Calculations on the reaction O-[C4H12NSi]* + Ta(NMe2)5 → O-Ta(NMe2)4* + [C4H12NSi]NMe2 (Ta(NMe2)5 = pentakis(dimethylamido)tantalum) at a full inhibitor layer of bis(dimethylamino)dimethylsilane (bound by SiMe2(NMe2)2 + H* → SiC4H12N* + C2H7N; 2.1 per nm²), less one molecule per cell, on amorphous SiO2 with 4.1 OH per nm² (1.45 nm² cell) with ωB97M-V//r2SCAN+rVV10 (remark: not checked against measurements; from a constrained structure, not a true saddle; one patch of a glass that a learned potential made; the reference layer relaxed to a lower form; the slab has a lower form) yield a transition-state energy (relative to the separated reactants) of 0.64 eV and an activation barrier (from the adsorbed state) of 1.61 eV.